Computed values

Compound & Symmetry & Theory & Calculated least direct gap [eV] \\
\hline
dolomite-type BaTi(BO3)2 & R-3 & r2SCAN meta-GGA & 2.93 \\
SrV2O6 & Cmc21 & r2SCAN meta-GGA & 3.13 \\